First-principles data

amorphous HfO2 film surface with an areal OH density of 6.7/nm², Hf(NO3)4 adsorbed on a full inhibitor layer of aniline (bound by aniline + OH* → C6H6N* + H2O; 4.2 per nm²), less one molecule per cell,, 1.19 nm² surface unit cell by transition-state theory on HSE06-D3(BJ)//r2SCAN+rVV10 (remark: not checked against measurements; one patch of a glass that a learned potential made; with estimated vibrations) => Arrhenius activation energy Ea,des for desorption of the intact molecule, T = 250 °C 0.67 eV, log10(k_des/s⁻¹) for molecular desorption at 150 °C 9.7, log10(k_des/s⁻¹) for molecular desorption at 250 °C 11.2, log10(k_des/s⁻¹) for molecular desorption at 350 °C 12.2
clean Mo(110) surface, Mo(CO)6 adsorbed on a full inhibitor layer of hexanethiol (bound by HexSH → C6H13S* + ½ H2; 5.9 per nm²), less one molecule per cell,, 1.54 nm² surface unit cell by optB88-vdW//r2SCAN+rVV10 (remark: not checked against measurements; the reference layer relaxed to a lower form) => non-dissociative adsorption energy (negative if bound) -0.46 eV
Si(110), with one H on each top Si atom, bis(cyclopentadienyl)ruthenium adsorbed, 1.25 nm² cell, gas at 10 Pa by transition-state theory on rev-vdW-DF2//r2SCAN+rVV10 (remark: not checked against measurements) => log10 θeq of the intact molecule at 250 °C, neglecting reactions -9.0
OCH3-terminated α-cristobalite SiO2(101) (4.9 OCH3/nm²), reaction RuO4 → RuO4* (with its Ru=O added across a bond of the surface's Si, which opens), in-plane cell area 1.63 nm², pressure of the gas 10 Pa by transition-state theory on r2SCAN+rVV10 (remark: this method missed its lab check on sticking probabilities; the product can fall back, so it assumes a further step that takes 1 s; the product is barely a minimum; with estimated vibrations) => log10 of the net turnover frequency in s⁻¹ at 150 °C, neglecting competing reactions -31.0, log10 of the net turnover frequency in s⁻¹ at 250 °C, neglecting competing reactions -27.7, log10 of the net turnover frequency in s⁻¹ at 350 °C, neglecting competing reactions -25.4, log10 of the net turnover frequency in s⁻¹ at 450 °C, neglecting competing reactions -23.7
hydroxylated rutile SnO2(110) surface, terminal OH density 4.7 nm⁻² and bridging OH density 4.7 nm⁻², bis(ethylcyclopentadienyl)ruthenium adsorbed on a full inhibitor layer of (dimethylamino)trimethylsilane (bound by SiMe3(NMe2) + H* → SiC3H9* + C2H7N; 2.3 per nm²), in-plane cell area 1.29 nm², pressure of the gas 10 Pa by transition-state theory on rev-vdW-DF2//r2SCAN+rVV10 (remark: not checked against measurements; sensitive to the slab's thickness; with estimated vibrations) => log10 θeq of the intact molecule at 250 °C, neglecting reactions -10.7
clean Pt(111) surface, tetrakis(dimethylamido)hafnium adsorbed on a full inhibitor layer of butanal (bound by butanal → C4H7O* + ½ H2; 5.4 per nm²), in-plane cell area 1.67 nm², pressure of the gas 10 Pa by transition-state theory on optB88-vdW//r2SCAN+rVV10 (remark: not checked against measurements; the reference layer relaxed to a lower form; with estimated vibrations) => log10 θeq of the intact molecule at 250 °C, neglecting reactions -8.3
bare W(110), SiH3(NSi2H6) adsorbed on a full inhibitor layer of butanethiol (bound by BuSH → C4H9S* + ½ H2; 6.1 per nm²), less one molecule per cell,, 1.48 nm² cell by transition-state theory on optB88-vdW//r2SCAN+rVV10 (remark: not checked against measurements; the reference layer relaxed to a lower form; with estimated vibrations) => log10(k_des/s⁻¹) for molecular desorption at 150 °C 10.5, log10(k_des/s⁻¹) for molecular desorption at 250 °C 11.6, log10(k_des/s⁻¹) for molecular desorption at 350 °C 12.3
bare Co(0001), reaction Hf(NMe2)4 → Hf(NMe2)3* + NMe2* (Hf(NMe2)4 = tetrakis(dimethylamido)hafnium) at a full inhibitor layer of butylphosphonic acid (bound by BuPO3H2 → PC4H10O3* + ½ H2; 5.4 per nm²), less one molecule per cell,, 1.47 nm² cell, gas at 10 Pa by transition-state theory on optB88-vdW//r2SCAN+rVV10 (remark: not checked against measurements; a structure isn't fully relaxed; from a constrained structure, not a true saddle; the final products' energy is unknown; the inhibitors move aside, over an unknown barrier; with estimated vibrations) => log10 of the net turnover frequency in s⁻¹ at 150 °C, neglecting competing reactions -60.2, log10 of the net turnover frequency in s⁻¹ at 250 °C, neglecting competing reactions -49.8, log10 of the net turnover frequency in s⁻¹ at 350 °C, neglecting competing reactions -42.6
amorphous WO3 with 4.1 × 10¹⁴ OH/cm² (model of W native oxide), reaction O-H* + Hf(NMe2)4 → O-Hf(NMe2)3* + HNMe2 (Hf(NMe2)4 = tetrakis(dimethylamido)hafnium) at a full inhibitor layer of butylphosphonic acid (bound by BuPO3H2 + OH* → PC4H10O3* + H2O; 1.4 per nm²), less one molecule per cell,, 1.46 nm² surface unit cell by HSE06-D3(BJ)//r2SCAN+rVV10 (remark: not checked against measurements; from a constrained structure, not a true saddle; its electronic state is in doubt; may be too low, as electrons probably enter the slab's coarsely sampled conduction band; one patch of a glass that a learned potential made; the true top may be higher) => transition-state energy referenced to the reactants at infinite separation -0.51 eV, increase in TS energy caused by the inhibitor, relative to the uninhibited surface, each at its best site 0.74 eV
Cu(100), with half a layer of Cl in fourfold hollows (c(2×2)), Mo(CO)6 adsorbed, 1.01 nm² cell, gas at 10 Pa by transition-state theory on rev-vdW-DF2//r2SCAN+rVV10 (remark: not checked against measurements) => log10 θeq of the intact molecule at 250 °C, neglecting reactions -10.3
amorphous InGaZnO4 film surface with an areal OH density of 6.9/nm², reaction [C6H5N]H* + Ru(EtCp)2 → [C6H5N]Ru(EtCp)* + EtCpH (Ru(EtCp)2 = bis(ethylcyclopentadienyl)ruthenium) at a full inhibitor layer of aniline (bound by aniline + OH* → C6H6N* + H2O; 4.3 per nm²), less one molecule per cell,, 1.16 nm² surface unit cell by optB88-vdW//r2SCAN+rVV10 (remark: not checked against measurements; a higher saddle may lie on the way; one patch of a glass that a learned potential made; the slab has a lower form) => transition-state energy referenced to the reactants at infinite separation 2.91 eV
pristine cubic TaN(100), distorted, reaction MoCl5 → MoCl4* + Cl*, 1.54 nm² surface unit cell by RPBE//r2SCAN+rVV10 (remark: r2SCAN+rVV10 missed its lab check on barriers; a structure isn't fully relaxed; from a constrained structure, not a true saddle; its electronic state is in doubt; the ideal slab's distortion is peculiar to this cell) => transition-state energy referenced to the reactants at infinite separation -4.52 eV